DFT results

| compound | symmetry | system | theory | remark | result |
|---|---|---|---|---|---|
| beta-Si3N4 | P63/m | P on Si's site next to interstitial O, in its lowest form at each charge | HSE06 hybrid DFT | the pair may not be bound; the supercell may bias an open shell's anisotropy; it may have changed its form; a charge isn't stable at this strain; not checked against measurements | transition level above the valence band top at -2% biaxial strain in the (001) plane (+1/0) 1.622 eV |
| α-aluminum oxide | - | H–F defect pair (H$_{i}$–F$_{O}$), lowest-energy structure taken separately for each charge | HSE06 hybrid DFT | it may have changed its form; not checked against measurements | transition level above the valence band top at -2% biaxial strain in the (001) plane (0/-2) 8.105 eV; transition level above the valence band top at +2% biaxial strain in the (001) plane (0/-2) 7.322 eV |
| wurtzite GaN | P63mc | interstitial H next to interstitial N, in its lowest form at each charge | HSE06 hybrid DFT | the pair may not be bound; it may have changed its form; a charge isn't stable at this strain; not checked against measurements | transition level above the valence band top at -2% biaxial strain in the (001) plane (+2/+1) -0.015 eV |
| rhombohedral LAO | R$\bar{3}$c | O vacancy, lowest-energy structure taken separately for each charge | HSE06 hybrid DFT | rough, as the host's stress is far from linear; the supercell may bias an open shell's anisotropy; it may have changed its form; not checked against measurements | transition level above the valence band top at -2% biaxial strain in the (001) plane (+2/+1) 3.461 eV |
| beta-gallium(III) oxide | - | substitutional Te on the O site, lowest-energy structure taken separately for each charge | HSE06 hybrid DFT | it may have changed its form; not checked against measurements | transition level above the valence band top at -2% biaxial strain in the (001) plane (+2/0) 2.321 eV |
| 4H-SiC | P63mc | Cl on C's site next to interstitial O, in its lowest form at each charge | HSE06 hybrid DFT | it may have changed its form; not checked against measurements | transition level above the valence band top at -2% biaxial strain in the (001) plane (+1/0) 2.582 eV; transition level above the valence band top at +2% biaxial strain in the (001) plane (+1/0) 2.473 eV; transition level above the valence band top at -1% strain under uniaxial stress along [100] in the most favourable orientation (+1/0) 2.577 eV |
| zinc-blende Si$_{0.5}$Ge$_{0.5}$ | - | Co interstitial defect, chemically ordered alloy, most stable configuration at every charge state | HSE06 hybrid DFT | the spin is unsure; a charge isn't stable at this strain; not checked against measurements | transition level above the valence band top at -2% biaxial strain in the (001) plane (+1/0) 0.877 eV; transition level above the valence band top at +2% biaxial strain in the (001) plane (+1/0) 0.805 eV |